First-principles data

At the binary-encounter-Bethe (BEB) theory on Hartree-Fock orbitals with an ωB97M-V threshold level, gaseous Ge(OH)2 (name: dihydroxogermanium) (remark: not checked against measurements) shows a total ionization cross section at an incident electron energy of 100 eV of 6.46 Å², a total ionization cross section at an incident electron energy of 200 eV of 5.32 Å², a total ionization cross section at an incident electron energy of 500 eV of 3.22 Å² and a total ionization cross section at an incident electron energy of 1000 eV of 1.98 Å². According to binary-encounter-Bethe (BEB) theory on Hartree-Fock orbitals with an ωB97M-V threshold, gaseous BH3(AsH3) (name: (arsine)trihydridoboron) (remark: not checked against measurements) has a total ionization cross section at an incident electron energy of 100 eV of 7.57 Å², a total ionization cross section at an incident electron energy of 200 eV of 5.65 Å², a total ionization cross section at an incident electron energy of 500 eV of 3.15 Å² and a total ionization cross section at an incident electron energy of 1000 eV of 1.87 Å². At the binary-encounter-Bethe (BEB) theory on Hartree-Fock orbitals with an ωB97M-V threshold level, gaseous C2H4 (name: ethylene) (remark: not checked against measurements) shows a total ionization cross section at an incident electron energy of 100 eV of 4.99 Å², a total ionization cross section at an incident electron energy of 200 eV of 3.93 Å², a total ionization cross section at an incident electron energy of 500 eV of 2.29 Å² and a total ionization cross section at an incident electron energy of 1000 eV of 1.39 Å². At the binary-encounter-Bethe (BEB) theory on Hartree-Fock orbitals with an ωB97M-V threshold level, gaseous RhF2(NH2) (name: amidodifluororhodium) (remark: not checked against measurements; Hartree-Fock's electronic state may differ from DFT's; a ground state's spin is unsure) shows a total ionization cross section at an incident electron energy of 100 eV of 8.91 Å², a total ionization cross section at an incident electron energy of 200 eV of 7.95 Å², a total ionization cross section at an incident electron energy of 500 eV of 5.15 Å² and a total ionization cross section at an incident electron energy of 1000 eV of 3.25 Å². At the binary-encounter-Bethe (BEB) theory on Hartree-Fock orbitals with an ωB97M-V threshold level, gaseous HCOOMe (name: methyl formate) (remark: not checked against measurements) shows a total ionization cross section at an incident electron energy of 100 eV of 7.22 Å², a total ionization cross section at an incident electron energy of 200 eV of 6.15 Å², a total ionization cross section at an incident electron energy of 500 eV of 3.81 Å² and a total ionization cross section at an incident electron energy of 1000 eV of 2.36 Å². At the binary-encounter-Bethe (BEB) theory on Hartree-Fock orbitals with an ωB97M-V threshold level, gaseous EtCOOH (name: propionic acid) (remark: not checked against measurements) shows a total ionization cross section at an incident electron energy of 100 eV of 9.61 Å², a total ionization cross section at an incident electron energy of 200 eV of 8.05 Å², a total ionization cross section at an incident electron energy of 500 eV of 4.93 Å² and a total ionization cross section at an incident electron energy of 1000 eV of 3.04 Å². According to binary-encounter-Bethe (BEB) theory on Hartree-Fock orbitals with an ωB97M-V threshold, gaseous SnF2Cl (name: chlorodifluorotin) (remark: not checked against measurements) has a total ionization cross section at an incident electron energy of 100 eV of 7.64 Å², a total ionization cross section at an incident electron energy of 200 eV of 6.41 Å², a total ionization cross section at an incident electron energy of 500 eV of 3.95 Å² and a total ionization cross section at an incident electron energy of 1000 eV of 2.44 Å². At the binary-encounter-Bethe (BEB) theory on Hartree-Fock orbitals with an ωB97M-V threshold level, gaseous CNMe (name: methyl isocyanide) (remark: not checked against measurements) shows a total ionization cross section at an incident electron energy of 100 eV of 5.88 Å², a total ionization cross section at an incident electron energy of 200 eV of 4.77 Å², a total ionization cross section at an incident electron energy of 500 eV of 2.85 Å² and a total ionization cross section at an incident electron energy of 1000 eV of 1.74 Å². At the binary-encounter-Bethe (BEB) theory on Hartree-Fock orbitals with an ωB97M-V threshold level, gaseous CH2Cl2 (name: dichloromethane) (remark: not checked against measurements) shows a total ionization cross section at an incident electron energy of 100 eV of 8.58 Å², a total ionization cross section at an incident electron energy of 200 eV of 6.68 Å², a total ionization cross section at an incident electron energy of 500 eV of 3.85 Å² and a total ionization cross section at an incident electron energy of 1000 eV of 2.31 Å². According to binary-encounter-Bethe (BEB) theory on Hartree-Fock orbitals with an ωB97M-V threshold, gaseous ZrCl3(NCO) (name: trichloro(isocyanato)zirconium) (remark: not checked against measurements; Hartree-Fock's electronic state may differ from DFT's) has a total ionization cross section at an incident electron energy of 100 eV of 15.8 Å², a total ionization cross section at an incident electron energy of 200 eV of 12.7 Å², a total ionization cross section at an incident electron energy of 500 eV of 7.58 Å² and a total ionization cross section at an incident electron energy of 1000 eV of 4.62 Å². According to binary-encounter-Bethe (BEB) theory on Hartree-Fock orbitals with an ωB97M-V threshold, gaseous AcOEt (name: ethyl acetate) (remark: not checked against measurements) has a total ionization cross section at an incident electron energy of 100 eV of 12.0 Å², a total ionization cross section at an incident electron energy of 200 eV of 9.99 Å², a total ionization cross section at an incident electron energy of 500 eV of 6.07 Å² and a total ionization cross section at an incident electron energy of 1000 eV of 3.73 Å². At the binary-encounter-Bethe (BEB) theory on Hartree-Fock orbitals with an ωB97M-V threshold level, gaseous SnF2(OH) (name: difluoro(hydroxo)tin) (remark: not checked against measurements) shows a total ionization cross section at an incident electron energy of 100 eV of 6.54 Å², a total ionization cross section at an incident electron energy of 200 eV of 5.75 Å², a total ionization cross section at an incident electron energy of 500 eV of 3.68 Å² and a total ionization cross section at an incident electron energy of 1000 eV of 2.31 Å². At the binary-encounter-Bethe (BEB) theory on Hartree-Fock orbitals with an ωB97M-V threshold level, gaseous LaCl3 (name: lanthanum trichloride) (remark: not checked against measurements; Hartree-Fock's electronic state may differ from DFT's) shows a total ionization cross section at an incident electron energy of 100 eV of 13.7 Å², a total ionization cross section at an incident electron energy of 200 eV of 10.6 Å², a total ionization cross section at an incident electron energy of 500 eV of 6.03 Å² and a total ionization cross section at an incident electron energy of 1000 eV of 3.61 Å². At the binary-encounter-Bethe (BEB) theory on Hartree-Fock orbitals with an ωB97M-V threshold level, gaseous WO2(OH)2 (name: dihydroxodioxotungsten) (remark: not checked against measurements; Hartree-Fock's electronic state may differ from DFT's) shows a total ionization cross section at an incident electron energy of 100 eV of 9.47 Å², a total ionization cross section at an incident electron energy of 200 eV of 8.32 Å², a total ionization cross section at an incident electron energy of 500 eV of 5.29 Å² and a total ionization cross section at an incident electron energy of 1000 eV of 3.31 Å². At the binary-encounter-Bethe (BEB) theory on Hartree-Fock orbitals with an ωB97M-V threshold level, gaseous SiH3(OH) (name: silanol) (remark: not checked against measurements) shows a total ionization cross section at an incident electron energy of 100 eV of 5.62 Å², a total ionization cross section at an incident electron energy of 200 eV of 4.48 Å², a total ionization cross section at an incident electron energy of 500 eV of 2.63 Å² and a total ionization cross section at an incident electron energy of 1000 eV of 1.60 Å². At the binary-encounter-Bethe (BEB) theory on Hartree-Fock orbitals with an ωB97M-V threshold level, gaseous MgCl(NCO) (name: chloro(isocyanato)magnesium) (remark: not checked against measurements) shows a total ionization cross section at an incident electron energy of 100 eV of 9.48 Å², a total ionization cross section at an incident electron energy of 200 eV of 7.59 Å², a total ionization cross section at an incident electron energy of 500 eV of 4.49 Å² and a total ionization cross section at an incident electron energy of 1000 eV of 2.73 Å².